First-principles data

r2SCAN+SOC gives Sc4LiCu2Zn (R-3m) a cell volume per atom of 18.0 Å3/atom.